Calculated properties

When FeNiB2 (Pmc21) is calculated with DFT (PBEsol) (remark: doubtful), the near-Fermi-level density of states (DOS, window half-width ≈ 0.2 eV) is 0.228 states/eV per atom.

We ran r2SCAN+rVV10 on ZrReSe3Te (P3m1) (at 6 GPa) and found that its near-Fermi-level density of states (DOS, window half-width ≈ 0.2 eV) is 0.620 states/eV per atom.

When Ag2 Cu1 Sn1 (Pmm2, #25) is calculated with PBE+D3(BJ), the near-Fermi-level density of states (DOS, window half-width ≈ 0.2 eV) is 0.277 states/eV per atom.

We ran revPBE on bcc tantalum (at a pressure of 4.5 GPa) and found that its near-Fermi-level density of states (DOS, window half-width ≈ 0.2 eV) is 1.335 states/eV per atom and its Fermi velocity averaged over the Fermi surface is 5.915 10⁵ m/s.